Calculated properties

gas-phase reaction Sc(acac)3 → Sc(acac)2(CH3) + CH3C(O)CHCO, acac: acetylacetonate
functional: optB88-vdW//ωB97M-V
remark: the same calculation in ωB97M-V missed its lab check on main-group barriers; the saddle lies below the separated products; a bond opens before this saddle, over an unknown barrier
activation enthalpy at 298 K (one step): 283.0 kJ mol⁻¹

wurtzite gallium nitride (space group No. 186), complex formed by a N self-interstitial and a N self-interstitial (N_i–N_i), charge +1, spin 1/2, about C1 symmetry, nucleus: N with 1 N at 1.39 Å and 3 Ga at 1.95 to 2.05 Å, 1.39 Å from the atom with the most spin
functional: r²SCAN on HSE06 geometries
CQ(¹⁴N): 4.29 MHz
local spin population from Voronoi analysis: 0.054 electrons

hydrogen-containing amorphous carbon (36 at.% H, cell formula C96H54), one CH4 molecule, site of lowest insertion energy in one supercell, nearest atom of the unperturbed glass 2.8 Å from its center, tightest contact H–H 2.33 Å, thermal motion neglected
functional: r²SCAN+rVV10
remark: the glass is a bond-switching model
ω_harm of the guest (highest mode, fixed host): 3120 cm⁻¹
harmonic vibrational frequency of the guest's 2nd highest mode with the glass atoms frozen: 3110 cm⁻¹
harmonic wavenumber ν̃ of the 3rd highest guest mode in a rigid glass matrix: 3100 cm⁻¹
4th highest harmonic eigenfrequency of the guest with the glass immobilised: 2980 cm⁻¹
5th highest harmonic eigenfrequency of the guest with the glass immobilised: 1540 cm⁻¹
6th highest harmonic eigenfrequency of the guest with the glass immobilised: 1540 cm⁻¹

In2O3 (Ia-3) with Mo on 6.25% of the In sites (1.9×10²¹ cm⁻³), periodic array of neutral dopants, site beside 6 O, at the undoped r2SCAN lattice, site symmetry -3, no spin-orbit coupling
functional: TASK on r²SCAN geometries
remark: not checked against measurements; another form is close in energy, and other methods may prefer it
theoretical mean in-gap impurity-band position ⟨EIB⟩ − E_VBM (majority spin): 2.50 eV
theoretical energy of the in-gap impurity band bottom in the majority-spin channel with respect to the valence band edge: 2.48 eV
theoretical top of the spin-up (majority) in-gap impurity band, referenced to the valence band top: 2.52 eV
occupied fraction of the impurity-derived majority-spin gap states: 100 %
projection of the spin-up (majority) in-gap impurity band onto the Mo atom: 78 %
contribution from the neighbours of Mo to the impurity band in the band gap (majority spin): 11 %

α-cristobalite SiO2(101) with 4.9 single silanols per nm², reaction O-HfCl3* + iPrOH → O-HfCl2(OiPr)* + HCl (co-reactant's ligand exchange; following O-H* + HfCl4 → O-HfCl3* + HCl; the grafted Hf is bonded to one O and one OH of the surface), 1.63 nm² cell
functional: ωB97M-V//r²SCAN+rVV10
remark: r2SCAN+rVV10 missed its lab check on barriers
transition-state energy relative to the adsorbed state: 1.14 eV
apparent activation energy (TS relative to the separated reactants): -0.14 eV
reverse barrier from the adsorbed products: 0.09 eV
overall reaction barrier, maximum energy rise from any state to a subsequent state, including product desorption: 1.28 eV

chlorinated (-111) facet of m-HfO2 carrying 9.2 Cl per square nanometre, reaction Hf* + 4 Cl* + 2 HNMe2(g) → Hf vacancy + HfCl2(NMe2)2(g) + 2 HCl(g) at a top Hf atom (originally bonded to 4 O and 3 Cl), in-plane supercell area: 1.31 nm2
functional: rev-vdW-DF2//r²SCAN+rVV10
remark: r2SCAN+rVV10 missed its lab check on which materials etch; includes the strain of a crowded layer; may include a rearrangement of the surface
overall reaction energy per removed atom: 2.31 eV

B4 zinc oxide, interstitial N (N_i), total spin moment of 0 μB in the +3 charge state and 1 μB in the +2 charge state
functional: DFT (r2SCAN)
remark: the same atoms are lower as another defect; one charge is never the lowest (negative U); one charge would lose its carrier to a band
ΔQ (+3/+2): 4.41 amu^½ Å
max. atomic displacement, +3/+2: 0.24 Å

non-crystalline InGaZnO4 with 6.9 surface OH groups per square nanometer, reaction [C6H6N]* + MoO2Cl2 → Cl* + [C6H6N]MoO2Cl at a full inhibitor layer of aniline (bound by aniline + OH* → C6H6N* + H2O; 4.3 per nm²), less one molecule per cell,, surface cell area 1.16 nm², p = 10 Pa
functional: transition-state theory on rev-vdW-DF2//r²SCAN+rVV10
remark: not checked against measurements; an unconfirmed saddle; in the adsorbed product the ligand only bridges to the surface; one patch of a glass that a learned potential made; the slab has a lower form; with estimated vibrations
log₁₀ of the net reaction rate per surface site (s⁻¹) at 250 °C, side reactions ignored: -3.1
log₁₀ of the net reaction rate per surface site (s⁻¹) at 400 °C, side reactions ignored: -1.6
log₁₀ of the net reaction rate per surface site (s⁻¹) at 550 °C, side reactions ignored: -1.1

W (110), bare, reaction [C5H14NSi]* + AlEt3 → Et* + [C5H14NSi]AlEt2* (AlEt3 = triethylaluminium) at a full inhibitor layer of (dimethylamino)trimethylsilane (bound by SiMe3(NMe2) → SiC5H14N* + ½ H2; 2.0 per nm²), 1.48 nm² periodic slab model
functional: r²SCAN+rVV10
qB(reacting W, TS) from Bader charge analysis: -0.06 e
qB(reacting N, TS) from Bader charge analysis: -1.57 e
qB(reacting Al, TS) from Bader charge analysis: 2.36 e
qB(reacting C, TS) from Bader charge analysis: -0.45 e

aqueous cleavage of the Si-H bond of SiH(SiH3)2-H (a cluster model of silicon) by HF2⁻ with NH4⁺, associative mechanism, 3 additional explicit waters, preformed etchant complex at 1 mol/L
functional: ωB97M-V/C-PCM//B3LYP-D4
remark: this method missed its lab check
Gibbs energy change ΔG for forming the prereaction complex from the separated reactants at 25 °C: 36.2 kJ mol⁻¹
free energy of activation from the separated reactants to the first transition state at 25 °C (Si–F bond formation with 2 hydrogen transfers): 81.7 kJ mol⁻¹
ΔG(separated reactants → intermediate adduct) at 25 °C: 75.0 kJ mol⁻¹
free energy of the Si–H cleavage/H-transfer transition state TS2 at 25 °C relative to the reactants at infinite separation: 88.9 kJ mol⁻¹
relative free energy of the product complex (PC) at 25 °C, with the sum of the isolated reactants set to zero: -38.7 kJ mol⁻¹

zinc-blende SiGe (space group F-43m), Ni on Si's site, an ordered alloy, net spin 1 μB at charge -1 and 2 μB at charge -2
functional: DFT (r2SCAN)
remark: the spin is unsure; this method missed its lab check
(−/2−) level relative to the valence band maximum: 0.63 eV
(−/2−) level's depth below the conduction band minimum: 0.15 eV

beta-Si3N4 (space group P63/m), Ge on Si's site next to a vacancy of N, on the N site with 3 Si neighbours at a mean 1.73 Å, net spin 0 μB at charge +1 and 1 μB at charge 0, in a metastable form at charge +1
functional: DD-r²SCAN
remark: such values missed their lab check
emission linewidth at 0 K for electron capture by the +1 charge state: 0.61 eV
emission bandwidth at 0 K for hole capture by a center of charge 0: 0.55 eV

cyclo[C(CH2CH3)(SiI3)CHCHCHCH] adsorbate on the Si-terminated IrSi(011) facet (axes b < a < c)
functional: optB88-vdW//rev-vdW-DF2
remark: the same calculation in rev-vdW-DF2 missed its lab check
adsorption energy E_ads (negative = bound): -1.87 eV
ΔE_form (ref. CH4(g), SiH4(g), HI(g), H2(g)): 3.02 eV

Al5 Mo1 (space group No. 167), substitutional Cl (Cl_Mo) in the off-centre configuration
functional: RPBE
remark: not checked against measurements
defect formation energy relative to the lowest-energy Cl site at the Al-rich limit where a native defect becomes spontaneous: 0.00 eV
defect formation energy relative to the lowest-energy Cl site at the Mo-rich limit where a native defect becomes spontaneous: 1.95 eV
E_f − E_f,min for Cl sites at mid-range chemical potentials: 0.47 eV

single Cr atom on free-standing monolayer 1H-MoS2 with one S of the top layer substituted by O, most stable binding configuration
functional: r²SCAN+rVV10
shortest Cr-Mo distance: 2.66 Å

amorphous Al2O3 with 7.2 OH per nm², MoOCl4 adsorbed on a full inhibitor layer of acetylacetone (enol) (bound by Hacac + OH* → C5H7O2* + H2O; 3.6 per nm²), 1.11 nm² cell, gas at 10 Pa
functional: transition-state theory on rev-vdW-DF2//r²SCAN+rVV10
remark: not checked against measurements; one patch of a glass that a learned potential made; the adsorbed precursor is ionized, so this holds only at about one per cell; the slab has a lower form; with estimated vibrations
log₁₀ of the equilibrium fractional surface coverage of the undissociated molecule at 400 °C, reactions excluded: -7.7